Crystal & Symmetry & Case & Method & VBM depth below vacuum [eV] \\
\hline
Si3C2S2(001) surface & No. 137 & - & r2SCAN+D4 & 5.21 \\
CsFeF6 & Cmmm & (010) surface & r2SCAN+U & 9.39 \\